Simulation summary

According to PBEsol, HfGe2Si3N8 in Cm (remark: doubtful: the cell and its end members may not have kept one structure) has a formation energy referenced to the Imm2 phases of Ge3Si3N8 and Hf3Si3N8 of 72.82 meV/atom.